formula  symmetry  method  remark  largest atomic moment [μB]  magnetisation [T]  lead of parallel spins over the best other order [meV per magnetic atom]
CaPrMgFeO₆  P2₁  r2SCAN meta-GGA  4f moments left out  2.31  0.00  -14